Computed values

BiSrO2I in Cmcm, uniaxial [100] strain of -1% by PBEsol+D3 -> electron effective mass m* 0.52 m0